Computed values

According to r2SCAN+rVV10, the etch step (*O)2Si(CH3)2 + HF(g) + H2O(g) → (*O)SiF(CH3)2 + *OH + H2O(g) (HF breaking the Si-O back bond, with H2O as the proton's relay) on amorphous SiO2 with 4.1 Si-CH3 per nm² (at the Si that starts bonded to O at 1.64, O at 1.65, C at 1.84 and C at 1.85 Å, whose 1.65 Å bond breaks, 1.45 nm² cell) (remark: may include the release of crowding strain; one patch of a glass that a learned potential made; one site of one small amorphous model) has a length of the new Si-F bond in the product of 1.62 Å and a length of the new O-H bond in the product of 0.97 Å.
At the r2SCAN+rVV10 level, the etch step (*Si)2(*SiF)SiF + ClF(g) → (*Si)(*SiF)SiF2 + *SiCl (ClF breaking the Si-Si back bond) on F-Si(100) surface (2×1, 1 F on each dimer atom) (1.18 nm² supercell) shows a length of the new Si-F bond in the product of 1.59 Å and a length of the new Si-Cl bond in the product of 2.10 Å.
According to r2SCAN+rVV10, the etch step (*N)2(*NH)Si(NH2) + HF(g) + HF(g) → (*N)(*NH)SiF(NH2) + *NH + HF(g) (HF breaking the Si-N back bond (to *N), with a second HF as the proton's relay) on β-Si3N4(0001) terminated with 6.0 NH2/nm² and 6.0 NH/nm² (surface unit cell of 1.50 nm²) has a length of the new Si-F bond in the product of 1.64 Å and a length of the new N-H bond in the product of 1.00 Å.